{"compound": "a-InGaZnO4 at a low density of 4.75 g/cm³", "system": "O atom (bonded to 2 In and 1 Ga; 3.99 Å from the defect) at an O vacancy (charge +2; the missing O was bonded to 1 In, 1 Ga and 1 Zn; nearest metals Zn at 2.0 Å, In at 2.3 Å, Ga at 2.9 Å, Zn at 3.2 Å and Ga at 3.3 Å)", "method": "HSE06 on r²SCAN geometries", "remark": "such values missed their lab check; a learned potential made the glass", "quadrupole coupling C_Q of ¹⁷O [MHz]": 4.77}